Relaxed structures from a DFT study of O3 adsorbed on Ir(211) precovered with 1.6 (MeCp) per nm²

They can include metastable forms and reference structures, such as a clean host or a free molecule. Learned potentials proposed many of the starting structures, and made any amorphous part.

A slab (C18H21Ir120O3), relaxed in rev-vdW-DF2 with the first 60 atoms held:
162
Lattice="13.643 0 0 -2.7286 13.3674 0 0 0 25" pbc="T T F"
Ir 6.822 0 6
Ir -0.273 1.337 6
Ir 6.276 2.674 6
Ir -0.819 4.01 6
Ir 5.73 5.347 6
Ir -1.364 6.684 6
Ir 5.184 8.02 6
Ir -1.91 9.357 6
Ir 4.639 10.694 6
Ir -2.456 12.031 6
Ir 2.183 0.446 6.788
Ir 8.732 1.782 6.788
Ir 1.637 3.119 6.788
Ir 8.186 4.456 6.788
Ir 1.091 5.792 6.788
Ir 7.64 7.129 6.788
Ir 0.546 8.466 6.788
Ir 7.094 9.803 6.788
Ir 0 11.139 6.788
Ir 6.549 12.476 6.788
Ir 11.187 0.891 7.575
Ir 4.093 2.228 7.575
Ir 10.642 3.565 7.575
Ir 3.547 4.901 7.575
Ir 10.096 6.238 7.575
Ir 3.002 7.575 7.575
Ir 9.55 8.912 7.575
Ir 2.456 10.248 7.575
Ir 9.004 11.585 7.575
Ir 1.91 12.922 7.575
Ir 0 0 8.363
Ir 6.549 1.337 8.363
Ir -0.546 2.674 8.363
Ir 6.003 4.01 8.363
Ir -1.091 5.347 8.363
Ir 5.457 6.684 8.363
Ir -1.637 8.02 8.363
Ir 4.912 9.357 8.363
Ir -2.183 10.694 8.363
Ir 4.366 12.031 8.363
Ir 9.004 0.446 9.151
Ir 1.91 1.782 9.151
Ir 8.459 3.119 9.151
Ir 1.364 4.456 9.151
Ir 7.913 5.792 9.151
Ir 0.819 7.129 9.151
Ir 7.367 8.466 9.151
Ir 0.273 9.803 9.151
Ir 6.822 11.139 9.151
Ir -0.273 12.476 9.151
Ir 4.366 0.891 9.938
Ir 10.914 2.228 9.938
Ir 3.82 3.565 9.938
Ir 10.369 4.901 9.938
Ir 3.274 6.238 9.938
Ir 9.823 7.575 9.938
Ir 2.729 8.912 9.938
Ir 9.277 10.248 9.938
Ir 2.183 11.585 9.938
Ir 8.732 12.922 9.938
Ir 13.346 1.321 10.723
Ir 6.252 2.66 10.716
Ir 12.799 4.001 10.708
Ir 5.701 5.338 10.721
Ir 12.247 6.678 10.716
Ir 5.157 8.027 10.715
Ir 11.699 9.361 10.716
Ir 4.621 10.689 10.722
Ir 11.165 12.025 10.726
Ir 4.069 13.36 10.731
Ir 2.168 0.431 11.477
Ir 8.72 1.766 11.454
Ir 1.61 3.103 11.463
Ir 8.16 4.447 11.457
Ir 1.055 5.782 11.462
Ir 7.615 7.123 11.459
Ir 0.506 8.464 11.46
Ir 7.07 9.807 11.48
Ir -0.02 11.147 11.476
Ir 6.535 12.458 11.472
Ir 11.203 0.874 12.31
Ir 4.104 2.23 12.321
Ir 10.644 3.575 12.274
Ir 3.55 4.898 12.291
Ir 10.097 6.215 12.295
Ir 3.009 7.557 12.276
Ir 9.565 8.909 12.291
Ir 2.465 10.266 12.279
Ir 9.009 11.578 12.285
Ir 1.915 12.929 12.287
Ir 6.567 1.346 13.136
Ir 13.089 2.668 13.111
Ir 6.016 3.993 13.106
Ir 12.538 5.344 13.118
Ir 5.454 6.696 13.092
Ir 12.001 8.021 13.103
Ir 4.902 9.36 13.137
Ir -2.174 10.695 13.124
Ir 4.37 12.033 13.126
Ir -2.713 13.364 13.129
Ir 8.981 0.452 13.76
Ir 1.879 1.805 13.765
Ir 8.444 3.125 13.776
Ir 1.313 4.455 13.756
Ir 7.851 5.764 13.771
Ir 0.8 7.12 13.778
Ir 7.367 8.414 13.756
Ir 0.251 9.76 13.762
Ir 6.758 11.128 13.909
Ir -0.328 12.46 13.91
Ir 10.832 2.218 14.535
Ir 2.629 8.882 14.491
Ir 9.198 10.188 14.548
Ir 4.29 0.883 14.556
Ir 3.759 3.58 14.588
Ir 3.213 6.261 14.587
Ir 9.74 7.593 14.569
Ir 2.104 11.521 14.559
Ir 8.664 12.905 14.552
Ir 10.372 4.832 14.712
H 6.923 5.617 15.744
O 10.331 6.463 15.921
C 6.982 11.169 16.092
C -0.128 12.495 16.084
C 3.24 0.454 16.374
O 11.121 2.703 16.388
C 8.063 10.174 16.381
C 0.956 11.499 16.382
C 7.624 12.494 16.387
O 10.899 4.076 16.49
H 5.982 10.969 16.494
H -1.129 12.313 16.491
C 4.642 0.263 16.64
C 4.446 3.949 16.638
C 3.006 4.089 16.563
C 2.705 5.551 16.567
C 9.028 12.297 16.648
H 2.65 1.292 16.744
C 5.031 5.269 16.673
C 3.974 6.246 16.652
H 7.836 9.164 16.729
H 0.727 10.491 16.734
C 9.306 10.844 16.677
C 2.197 12.179 16.671
H 7.054 13.352 16.747
C 6.462 5.558 16.786
H 1.759 5.946 16.936
H 4.989 3.075 16.994
H 2.289 3.366 16.954
H 4.117 7.274 16.986
H 11.42 10.576 17.046
H 5.291 0.967 17.165
H 6.665 6.535 17.246
H 4.283 12.138 17.177
H 9.67 13.023 17.152
H 7.023 4.761 17.295
H 3.471 10.554 17.301
H 10.427 9.153 17.409
C 10.45 10.251 17.448
C 3.348 11.634 17.463
H 10.398 10.569 18.505
H 3.186 11.813 18.542

A slab (C18H21Ir120O3), relaxed in rev-vdW-DF2 with the first 60 atoms held:
162
Lattice="13.643 0 0 -2.7286 13.3674 0 0 0 25" pbc="T T F"
Ir 6.822 0 6
Ir -0.273 1.337 6
Ir 6.276 2.674 6
Ir -0.819 4.01 6
Ir 5.73 5.347 6
Ir -1.364 6.684 6
Ir 5.184 8.02 6
Ir -1.91 9.357 6
Ir 4.639 10.694 6
Ir -2.456 12.031 6
Ir 2.183 0.446 6.788
Ir 8.732 1.782 6.788
Ir 1.637 3.119 6.788
Ir 8.186 4.456 6.788
Ir 1.091 5.792 6.788
Ir 7.64 7.129 6.788
Ir 0.546 8.466 6.788
Ir 7.094 9.803 6.788
Ir 0 11.139 6.788
Ir 6.549 12.476 6.788
Ir 11.187 0.891 7.575
Ir 4.093 2.228 7.575
Ir 10.642 3.565 7.575
Ir 3.547 4.901 7.575
Ir 10.096 6.238 7.575
Ir 3.002 7.575 7.575
Ir 9.55 8.912 7.575
Ir 2.456 10.248 7.575
Ir 9.004 11.585 7.575
Ir 1.91 12.922 7.575
Ir 0 0 8.363
Ir 6.549 1.337 8.363
Ir -0.546 2.674 8.363
Ir 6.003 4.01 8.363
Ir -1.091 5.347 8.363
Ir 5.457 6.684 8.363
Ir -1.637 8.02 8.363
Ir 4.912 9.357 8.363
Ir -2.183 10.694 8.363
Ir 4.366 12.031 8.363
Ir 9.004 0.446 9.151
Ir 1.91 1.782 9.151
Ir 8.459 3.119 9.151
Ir 1.364 4.456 9.151
Ir 7.913 5.792 9.151
Ir 0.819 7.129 9.151
Ir 7.367 8.466 9.151
Ir 0.273 9.803 9.151
Ir 6.822 11.139 9.151
Ir -0.273 12.476 9.151
Ir 4.366 0.891 9.938
Ir 10.914 2.228 9.938
Ir 3.82 3.565 9.938
Ir 10.369 4.901 9.938
Ir 3.274 6.238 9.938
Ir 9.823 7.575 9.938
Ir 2.729 8.912 9.938
Ir 9.277 10.248 9.938
Ir 2.183 11.585 9.938
Ir 8.732 12.922 9.938
Ir 13.344 1.323 10.723
Ir 6.252 2.662 10.719
Ir 12.791 4.006 10.721
Ir 5.703 5.337 10.719
Ir 12.25 6.68 10.713
Ir 5.155 8.028 10.715
Ir 11.709 9.359 10.721
Ir 4.62 10.693 10.723
Ir 11.168 12.026 10.722
Ir 4.069 13.361 10.731
Ir 2.171 0.434 11.478
Ir 8.722 1.771 11.454
Ir 1.603 3.104 11.467
Ir 8.162 4.444 11.46
Ir 1.062 5.783 11.456
Ir 7.608 7.128 11.454
Ir 0.515 8.468 11.454
Ir 7.064 9.812 11.472
Ir -0.021 11.148 11.476
Ir 6.534 12.467 11.476
Ir 11.2 0.894 12.317
Ir 4.103 2.229 12.322
Ir 10.649 3.556 12.324
Ir 3.549 4.896 12.291
Ir 10.098 6.226 12.261
Ir 3.002 7.558 12.275
Ir 9.556 8.925 12.271
Ir 2.465 10.268 12.279
Ir 9.006 11.585 12.272
Ir 1.916 12.932 12.288
Ir 0.016 -0.001 13.126
Ir 6.565 1.344 13.145
Ir 13.09 2.67 13.112
Ir 6.01 3.997 13.097
Ir 12.539 5.35 13.126
Ir 5.449 6.684 13.087
Ir 12.002 8.014 13.133
Ir 4.9 9.359 13.145
Ir -2.179 10.7 13.121
Ir 4.372 12.037 13.125
Ir 7.329 8.427 13.749
Ir 8.981 0.477 13.766
Ir 1.884 1.805 13.767
Ir 8.449 3.114 13.785
Ir 1.313 4.459 13.756
Ir 7.869 5.787 13.782
Ir 0.789 7.124 13.775
Ir 0.244 9.76 13.759
Ir 6.753 11.111 13.903
Ir -0.331 12.461 13.911
Ir 9.73 7.563 14.475
Ir 2.628 8.883 14.49
Ir 9.193 10.184 14.547
Ir 8.665 12.872 14.539
Ir 4.289 0.882 14.559
Ir 10.853 2.208 14.634
Ir 3.757 3.58 14.59
Ir 10.29 4.957 14.591
Ir 3.21 6.262 14.586
Ir 2.102 11.522 14.559
H 6.926 5.646 15.762
C 6.975 11.139 16.086
C -0.13 12.495 16.085
O 11.302 2.262 16.319
C 3.239 0.452 16.378
C 8.058 10.143 16.376
C 0.951 11.496 16.381
C 7.619 12.462 16.373
O 10.224 5.142 16.508
H 5.976 10.94 16.488
H -1.133 12.316 16.491
C 4.642 0.257 16.644
C 4.444 3.948 16.64
C 3.004 4.087 16.564
C 2.704 5.55 16.566
C 9.022 12.269 16.636
H 2.651 1.291 16.75
C 5.03 5.266 16.675
C 3.972 6.244 16.65
H 7.832 9.132 16.72
H 0.72 10.488 16.731
C 9.302 10.815 16.668
C 2.193 12.172 16.673
H 7.053 13.328 16.722
C 6.46 5.556 16.8
H 1.758 5.945 16.936
H 4.988 3.074 16.995
H 2.286 3.366 16.954
H 4.116 7.271 16.987
H 11.415 10.57 17.049
H 9.661 13.003 17.129
H 5.293 0.96 17.167
H 4.279 12.123 17.183
O 9.69 4.294 17.328
H 7.03 4.754 17.29
H 6.653 6.524 17.283
H 3.46 10.542 17.303
H 10.438 9.124 17.369
C 10.446 10.221 17.435
C 3.341 11.623 17.466
H 10.381 10.51 18.499
H 3.178 11.801 18.544

A slab (C18H21Ir120O3), relaxed in rev-vdW-DF2 with the first 60 atoms held:
162
Lattice="13.643 0 0 -2.7286 13.3674 0 0 0 25" pbc="T T F"
Ir 6.822 0 6
Ir -0.273 1.337 6
Ir 6.276 2.674 6
Ir -0.819 4.01 6
Ir 5.73 5.347 6
Ir -1.364 6.684 6
Ir 5.184 8.02 6
Ir -1.91 9.357 6
Ir 4.639 10.694 6
Ir -2.456 12.031 6
Ir 2.183 0.446 6.788
Ir 8.732 1.782 6.788
Ir 1.637 3.119 6.788
Ir 8.186 4.456 6.788
Ir 1.091 5.792 6.788
Ir 7.64 7.129 6.788
Ir 0.546 8.466 6.788
Ir 7.094 9.803 6.788
Ir 0 11.139 6.788
Ir 6.549 12.476 6.788
Ir 11.187 0.891 7.575
Ir 4.093 2.228 7.575
Ir 10.642 3.565 7.575
Ir 3.547 4.901 7.575
Ir 10.096 6.238 7.575
Ir 3.002 7.575 7.575
Ir 9.55 8.912 7.575
Ir 2.456 10.248 7.575
Ir 9.004 11.585 7.575
Ir 1.91 12.922 7.575
Ir 0 0 8.363
Ir 6.549 1.337 8.363
Ir -0.546 2.674 8.363
Ir 6.003 4.01 8.363
Ir -1.091 5.347 8.363
Ir 5.457 6.684 8.363
Ir -1.637 8.02 8.363
Ir 4.912 9.357 8.363
Ir -2.183 10.694 8.363
Ir 4.366 12.031 8.363
Ir 9.004 0.446 9.151
Ir 1.91 1.782 9.151
Ir 8.459 3.119 9.151
Ir 1.364 4.456 9.151
Ir 7.913 5.792 9.151
Ir 0.819 7.129 9.151
Ir 7.367 8.466 9.151
Ir 0.273 9.803 9.151
Ir 6.822 11.139 9.151
Ir -0.273 12.476 9.151
Ir 4.366 0.891 9.938
Ir 10.914 2.228 9.938
Ir 3.82 3.565 9.938
Ir 10.369 4.901 9.938
Ir 3.274 6.238 9.938
Ir 9.823 7.575 9.938
Ir 2.729 8.912 9.938
Ir 9.277 10.248 9.938
Ir 2.183 11.585 9.938
Ir 8.732 12.922 9.938
Ir 13.342 1.327 10.714
Ir 6.253 2.661 10.71
Ir 12.799 4.003 10.709
Ir 5.701 5.341 10.72
Ir 12.248 6.685 10.725
Ir 5.158 8.024 10.721
Ir 11.705 9.357 10.718
Ir 4.618 10.687 10.728
Ir 11.16 12.018 10.728
Ir 4.072 13.359 10.725
Ir 2.16 0.432 11.449
Ir 8.711 1.766 11.455
Ir 1.604 3.115 11.456
Ir 8.163 4.45 11.458
Ir 1.056 5.794 11.469
Ir 7.617 7.124 11.46
Ir 0.512 8.468 11.488
Ir 7.078 9.807 11.477
Ir -0.017 11.121 11.476
Ir 6.533 12.456 11.471
Ir 11.2 0.873 12.303
Ir 4.092 2.242 12.272
Ir 10.646 3.577 12.273
Ir 3.548 4.904 12.291
Ir 10.102 6.216 12.3
Ir 3.013 7.571 12.321
Ir 9.565 8.913 12.299
Ir 2.457 10.241 12.284
Ir 9.007 11.58 12.288
Ir 1.929 12.907 12.277
Ir 0.008 0.004 13.126
Ir 6.554 1.343 13.143
Ir 13.09 2.663 13.109
Ir 6.014 3.995 13.098
Ir 12.541 5.34 13.121
Ir 5.458 6.696 13.097
Ir -1.638 8.031 13.111
Ir 4.912 9.36 13.123
Ir -2.174 10.694 13.127
Ir 4.368 12.026 13.123
Ir 8.973 0.454 13.756
Ir 1.891 1.775 13.77
Ir 8.44 3.125 13.773
Ir 1.319 4.434 13.756
Ir 7.853 5.763 13.774
Ir 0.805 7.093 13.771
Ir 7.369 8.416 13.759
Ir -0.31 12.503 13.754
Ir 0.22 9.802 13.927
Ir 6.754 11.128 13.903
Ir 4.275 0.881 14.485
Ir 10.826 2.218 14.531
Ir 8.653 12.909 14.548
Ir 3.775 3.516 14.583
Ir 3.224 6.196 14.592
Ir 9.737 7.599 14.578
Ir 2.659 8.888 14.554
Ir 9.19 10.194 14.562
Ir 2.087 11.621 14.566
Ir 10.373 4.834 14.709
H 6.933 5.551 15.744
O 10.342 6.464 15.92
C 0.46 9.861 16.111
C 6.939 11.187 16.079
O 11.119 2.7 16.383
C 1.564 8.885 16.389
C 8.027 10.2 16.384
C 1.059 11.21 16.426
C 7.57 12.519 16.369
O 10.9 4.074 16.487
H -0.532 9.633 16.522
H 5.934 10.992 16.478
H -0.702 12.473 16.53
C 4.466 3.821 16.649
C 3.027 3.965 16.563
C 2.729 5.428 16.564
C 4.001 6.119 16.642
C 2.79 9.605 16.634
C 2.478 11.044 16.645
H 9.715 0.009 16.707
C 5.056 5.135 16.675
H 7.805 9.191 16.738
C 9.257 10.886 16.693
C 8.969 12.336 16.654
C 6.487 5.426 16.787
H 1.348 7.886 16.767
H 2.31 3.23 16.929
H 5.003 2.932 16.98
H 1.786 5.81 16.955
H 4.154 7.135 17.003
H 3.669 9.204 17.142
C 0.231 12.279 17.084
H 7.059 4.607 17.244
H 11.346 10.786 17.183
H 3.105 11.776 17.158
H 9.601 13.067 17.161
H 0.782 13.231 17.151
H 6.688 6.379 17.297
H 10.479 9.241 17.378
C 10.396 10.33 17.494
H -0.035 11.959 18.109
H 10.25 10.562 18.564

A slab (C18H21Ir120O3), relaxed in rev-vdW-DF2 with the first 60 atoms held:
162
Lattice="13.643 0 0 -2.7286 13.3674 0 0 0 25" pbc="T T F"
Ir 6.822 0 6
Ir -0.273 1.337 6
Ir 6.276 2.674 6
Ir -0.819 4.01 6
Ir 5.73 5.347 6
Ir -1.364 6.684 6
Ir 5.184 8.02 6
Ir -1.91 9.357 6
Ir 4.639 10.694 6
Ir -2.456 12.031 6
Ir 2.183 0.446 6.788
Ir 8.732 1.782 6.788
Ir 1.637 3.119 6.788
Ir 8.186 4.456 6.788
Ir 1.091 5.792 6.788
Ir 7.64 7.129 6.788
Ir 0.546 8.466 6.788
Ir 7.094 9.803 6.788
Ir 0 11.139 6.788
Ir 6.549 12.476 6.788
Ir 11.187 0.891 7.575
Ir 4.093 2.228 7.575
Ir 10.642 3.565 7.575
Ir 3.547 4.901 7.575
Ir 10.096 6.238 7.575
Ir 3.002 7.575 7.575
Ir 9.55 8.912 7.575
Ir 2.456 10.248 7.575
Ir 9.004 11.585 7.575
Ir 1.91 12.922 7.575
Ir 0 0 8.363
Ir 6.549 1.337 8.363
Ir -0.546 2.674 8.363
Ir 6.003 4.01 8.363
Ir -1.091 5.347 8.363
Ir 5.457 6.684 8.363
Ir -1.637 8.02 8.363
Ir 4.912 9.357 8.363
Ir -2.183 10.694 8.363
Ir 4.366 12.031 8.363
Ir 9.004 0.446 9.151
Ir 1.91 1.782 9.151
Ir 8.459 3.119 9.151
Ir 1.364 4.456 9.151
Ir 7.913 5.792 9.151
Ir 0.819 7.129 9.151
Ir 7.367 8.466 9.151
Ir 0.273 9.803 9.151
Ir 6.822 11.139 9.151
Ir -0.273 12.476 9.151
Ir 4.366 0.891 9.938
Ir 10.914 2.228 9.938
Ir 3.82 3.565 9.938
Ir 10.369 4.901 9.938
Ir 3.274 6.238 9.938
Ir 9.823 7.575 9.938
Ir 2.729 8.912 9.938
Ir 9.277 10.248 9.938
Ir 2.183 11.585 9.938
Ir 8.732 12.922 9.938
Ir 13.344 1.335 10.718
Ir 6.236 2.667 10.719
Ir 12.801 4.003 10.723
Ir 5.691 5.337 10.715
Ir 12.249 6.68 10.721
Ir 5.15 8.018 10.709
Ir 11.707 9.347 10.716
Ir 4.609 10.688 10.711
Ir 11.161 12.027 10.723
Ir 4.061 13.361 10.711
Ir 2.159 0.445 11.461
Ir 8.7 1.773 11.468
Ir 1.629 3.117 11.459
Ir 8.151 4.447 11.463
Ir 1.069 5.782 11.46
Ir 7.601 7.122 11.464
Ir 0.521 8.454 11.45
Ir 7.069 9.803 11.458
Ir -0.023 11.139 11.451
Ir 6.528 12.475 11.455
Ir 11.2 0.895 12.332
Ir 4.102 2.221 12.329
Ir 10.655 3.561 12.278
Ir 3.555 4.909 12.326
Ir 10.102 6.209 12.295
Ir 3.007 7.577 12.315
Ir 9.546 8.927 12.281
Ir 2.45 10.247 12.27
Ir 9.011 11.598 12.297
Ir 1.918 12.928 12.308
Ir 0.008 0.007 13.105
Ir 6.561 1.331 13.113
Ir -0.515 2.675 13.117
Ir 6.01 4.016 13.106
Ir -1.08 5.348 13.101
Ir 5.457 6.692 13.097
Ir 12 8.011 13.148
Ir 4.923 9.357 13.101
Ir 11.46 10.689 13.102
Ir 4.377 12.037 13.1
Ir 0.197 9.778 13.743
Ir 8.992 0.439 13.782
Ir 1.913 1.783 13.786
Ir 8.418 3.121 13.753
Ir 1.369 4.458 13.784
Ir 7.892 5.803 13.782
Ir 0.801 7.125 13.775
Ir 7.352 8.462 13.78
Ir 6.773 11.129 13.753
Ir -0.297 12.472 13.777
Ir 9.718 7.569 14.495
Ir 2.129 11.527 14.536
Ir 4.308 0.817 14.632
Ir 10.868 2.255 14.562
Ir 3.755 3.547 14.635
Ir 10.307 4.929 14.617
Ir 3.196 6.267 14.628
Ir 2.682 8.939 14.559
Ir 9.226 10.217 14.59
Ir 8.649 12.906 14.612
H -1.258 12.139 15.951
O 4.781 0.897 16.316
O 4.298 3.651 16.279
C 11.723 4.553 16.315
H -1.006 5.145 16.304
O 3.716 6.337 16.297
C 3.697 9.806 16.319
C 3.263 11.229 16.339
C 11.719 3.068 16.362
H 4.739 9.494 16.38
H -0.648 9.677 16.508
H 3.943 12.063 16.512
C 10.344 2.668 16.607
H 7.515 3.168 16.571
C 9.906 10.639 16.633
C 8.457 10.658 16.557
C 8.042 12.093 16.556
H 12.616 2.518 16.653
C 9.541 3.913 16.714
C 1.858 11.231 16.705
C 10.374 12.008 16.684
C 9.241 12.888 16.706
C 10.436 5.031 16.762
C 2.58 9.008 16.768
C -1.868 12.44 16.841
H 0.953 0.162 16.941
H 7.635 4.906 16.932
C 1.447 9.859 16.917
H 7.811 9.87 16.945
H 7.05 12.412 16.876
H 10.511 9.8 16.979
H 12.027 0.532 17.104
H 10.024 1.77 17.14
C 8.103 3.928 17.109
H 2.642 7.981 17.126
H 1.323 12.094 17.1
H 10.204 6.015 17.168
C 0.084 9.397 17.287
H 0.052 8.306 17.403
H -1.401 11.948 17.711
H 8.025 3.696 18.188
H -0.24 9.87 18.229

A slab (C18H21Ir120O3), relaxed in rev-vdW-DF2 with the first 60 atoms held:
162
Lattice="13.643 0 0 -2.7286 13.3674 0 0 0 30" pbc="T T F"
Ir 6.822 0 6
Ir -0.273 1.337 6
Ir 6.276 2.674 6
Ir -0.819 4.01 6
Ir 5.73 5.347 6
Ir -1.364 6.684 6
Ir 5.184 8.02 6
Ir -1.91 9.357 6
Ir 4.639 10.694 6
Ir -2.456 12.031 6
Ir 2.183 0.446 6.788
Ir 8.732 1.782 6.788
Ir 1.637 3.119 6.788
Ir 8.186 4.456 6.788
Ir 1.091 5.792 6.788
Ir 7.64 7.129 6.788
Ir 0.546 8.466 6.788
Ir 7.094 9.803 6.788
Ir 0 11.139 6.788
Ir 6.549 12.476 6.788
Ir 11.187 0.891 7.575
Ir 4.093 2.228 7.575
Ir 10.642 3.565 7.575
Ir 3.547 4.901 7.575
Ir 10.096 6.238 7.575
Ir 3.002 7.575 7.575
Ir 9.55 8.912 7.575
Ir 2.456 10.248 7.575
Ir 9.004 11.585 7.575
Ir 1.91 12.922 7.575
Ir 0 0 8.363
Ir 6.549 1.337 8.363
Ir -0.546 2.674 8.363
Ir 6.003 4.01 8.363
Ir -1.091 5.347 8.363
Ir 5.457 6.684 8.363
Ir -1.637 8.02 8.363
Ir 4.912 9.357 8.363
Ir -2.183 10.694 8.363
Ir 4.366 12.031 8.363
Ir 9.004 0.446 9.151
Ir 1.91 1.782 9.151
Ir 8.459 3.119 9.151
Ir 1.364 4.456 9.151
Ir 7.913 5.792 9.151
Ir 0.819 7.129 9.151
Ir 7.367 8.466 9.151
Ir 0.273 9.803 9.151
Ir 6.822 11.139 9.151
Ir -0.273 12.476 9.151
Ir 4.366 0.891 9.938
Ir 10.914 2.228 9.938
Ir 3.82 3.565 9.938
Ir 10.369 4.901 9.938
Ir 3.274 6.238 9.938
Ir 9.823 7.575 9.938
Ir 2.729 8.912 9.938
Ir 9.277 10.248 9.938
Ir 2.183 11.585 9.938
Ir 8.732 12.922 9.938
Ir 13.348 1.328 10.732
Ir 6.25 2.657 10.726
Ir 12.8 4.005 10.721
Ir 5.7 5.341 10.72
Ir 12.254 6.678 10.715
Ir 5.155 8.021 10.713
Ir 11.708 9.36 10.721
Ir 4.614 10.695 10.726
Ir 11.169 12.027 10.724
Ir 4.07 13.364 10.729
Ir 1.063 5.781 11.45
Ir 2.17 0.435 11.479
Ir 8.712 1.765 11.476
Ir 1.622 3.105 11.454
Ir 8.152 4.44 11.458
Ir 7.605 7.122 11.452
Ir 0.515 8.465 11.455
Ir 7.06 9.807 11.456
Ir -0.028 11.146 11.477
Ir 6.525 12.483 11.478
Ir 10.099 6.23 12.248
Ir 11.191 0.893 12.287
Ir 4.101 2.229 12.334
Ir 10.651 3.544 12.28
Ir 3.55 4.896 12.298
Ir 3.002 7.558 12.276
Ir 9.551 8.921 12.251
Ir 2.465 10.263 12.277
Ir 9.011 11.613 12.287
Ir 1.912 12.928 12.288
Ir 0.006 0.007 13.135
Ir 6.557 1.336 13.136
Ir -0.545 2.671 13.137
Ir 5.997 4.007 13.104
Ir 12.539 5.344 13.144
Ir 5.452 6.69 13.098
Ir 11.993 8.011 13.134
Ir 4.903 9.353 13.143
Ir 11.449 10.699 13.144
Ir 4.369 12.036 13.129
Ir 1.878 1.805 13.768
Ir 8.426 3.152 13.765
Ir 1.303 4.453 13.752
Ir 7.881 5.797 13.787
Ir 0.784 7.121 13.769
Ir 7.342 8.454 13.777
Ir 0.238 9.758 13.756
Ir 6.801 11.094 13.767
Ir 8.952 0.438 13.911
Ir -0.329 12.455 13.906
Ir 10.265 4.931 14.494
Ir 9.725 7.559 14.492
Ir 2.625 8.878 14.487
Ir 9.188 10.185 14.497
Ir 4.284 0.872 14.57
Ir 10.826 2.256 14.558
Ir 3.745 3.574 14.602
Ir 3.199 6.258 14.589
Ir 2.101 11.515 14.55
Ir 8.652 12.869 14.566
H 6.905 5.518 15.873
C 9.147 0.492 16.089
C -0.123 12.456 16.087
C 3.248 0.41 16.393
C 9.762 1.828 16.381
C 0.956 11.457 16.375
C 7.516 12.88 16.394
H 8.144 0.296 16.487
H -1.125 12.254 16.481
C 11.166 1.662 16.649
C 2.931 4.083 16.56
C 2.642 5.548 16.556
C 4.65 0.212 16.659
C 11.473 0.215 16.679
H 9.165 2.668 16.738
C 4.365 3.928 16.676
C 4.96 5.243 16.709
C 3.914 6.231 16.667
H 0.724 10.445 16.711
C 2.199 12.126 16.676
H 2.666 1.247 16.779
H 7.3 11.876 16.766
H 2.201 3.363 16.929
C 6.392 5.518 16.878
H 1.693 5.952 16.907
H 4.064 7.255 17.01
H 4.881 3.058 17.079
H 4.311 11.889 17.073
H 13.568 0.188 17.151
H 5.288 0.912 17.203
H 11.794 2.391 17.164
H 6.58 6.509 17.31
H 10.033 11.972 17.323
H 3.334 10.441 17.39
H 6.888 4.735 17.47
C 3.34 11.539 17.454
C 9.91 13.056 17.461
H 3.265 11.835 18.515
H 9.764 13.258 18.537
O 5.44 2.284 19.772
O 5.346 2.37 21.077
O 6.042 3.291 21.657
